DFT results

Compound; Symmetry; Case; Method; Calculated band gap [eV]
MgGa2; P63/mmc; (0001) surface, 3.4 Å film; PBEsol; 0.00